Calculated properties

a learned potential (on structures that it relaxed and DFT didn't) run on pyrite-type copper disulphide, ion: Cu, by: vacancy, directions: 1 finished: migration barrier for Cu by vacancies along the easiest path, by a learned potential = 1.46 eV